Calculated properties

[r²SCAN] Mg₂HgZnS₄ [I4̄2m, no. 121], 300 K: median MFP of heat-carrying phonons = 49 nm, median group velocity of heat-carrying phonons = 2.2 km/s, median lifetime of heat-carrying phonons = 24 ps
[r2SCAN+rVV10] NbS₂F₂ [P1̄, no. 2], 300 K: median MFP of heat-carrying phonons = 75 nm, median group velocity of heat-carrying phonons = 3.6 km/s, median lifetime of heat-carrying phonons = 20 ps